Computed values

We ran r2SCAN+rVV10 on a bcc Li(100)/cubic HfW2(100) stack and found that its separation work is 2.54 J/m², its minimum distance across the interface d_min is 2.76 angstrom and its work function of the film minus that of the substrate is -1.07 eV.
We ran r2SCAN+rVV10 with HSE06 band edges on tetragonal Ba2TiSi2O8(100) with a hexagonal SrAg5(0001) overlayer (remark: this method failed a lab check: a barrier's change between two metals on one substrate) and found that its n-type Schottky barrier height is 0.96 eV and its p-type Schottky barrier height is 4.90 eV.
We ran r2SCAN+rVV10 on a bilayer with PtS2 on top of BiBrTe and found that its interlayer binding energy is 13.10 meV/Å², its d_int is 3.503 angstrom and its dipole-induced potential step at the interface is 0.122 eV.
We ran r2SCAN+rVV10 with HSE06 band edges on monoclinic Ga2O3(100) with an orthorhombic ScSi(010) overlayer (remark: this method failed a lab check: a barrier's change between two metals on one substrate) and found that its n-type Schottky barrier height is -0.09 eV and its p-type Schottky barrier height is 4.26 eV.
We ran r2SCAN+rVV10 on Pnma Sb2Se3(101) on Fm-3m MnS(100) and found that its separation work is 0.31 J/m², its minimum distance across the interface d_min is 2.80 angstrom and its interfacial dipole shift is -0.26 eV.
When ZrO2 covered by Pt3Be is calculated with r²SCAN (remark: a learned potential made the glass), the vacuum WF of the gate electrode with the dielectric removed is 4.994 eV and the unrelaxed work of separation is 2.049 J/m².
When a rock-salt CdO(100)/hexagonal InGaO3(10-12) stack is calculated with r2SCAN+rVV10 with HSE06 band edges, the ΔE_v (film relative to the substrate) is 0.76 eV and the ΔE_c (film relative to the substrate) is -1.66 eV.
We ran a dielectric-dependent hybrid + SOC on the Ba0.5Sr0.5Sn0.5Ti0.5O3/YLuO3 interface, coherently strained to (001)-oriented Ba0.5Sr0.5Sn0.5Ti0.5O3 and found that its ΔE_v (first layer relative to the second layer) is -0.596 eV, its calculated E_g(first layer) is 5.092 eV and its calculated E_g(second layer) is 6.364 eV.